Calculations on HfW4Se10 (P-3m1) with rev-vdW-DF2 yield a formation energy of -0.46 eV per atom.

Calculations on iodide of Millon's base (Hg2NI) (constrained to the Hg2NBr lattice) with HSE06 hybrid DFT yield a conduction-band effective mass of 0.24 m0.

With rev-vdW-DF2, we obtain for C2HgN2Se2 (C2/m) (at 1 GPa) a conduction-band effective mass of 0.72 m0.

Calculations on Na2Li2ZrS2O2 (C2/m) with TASK yield a conduction-band effective mass of 1.69 m0.